DFT results

Compound; Symmetry; System; Theory; Result
TiW2HfO8 (0 1 0) surface; Imm2; 10.2 Å film; r2SCAN meta-GGA; surface formation energy 1.03 J m-2
Zr5ZnSb3; P63/mcm; Cd substituting for Zn, 1 in 4; PET-OMat-S (machine-learned potential); ΔE_sub 0.97 eV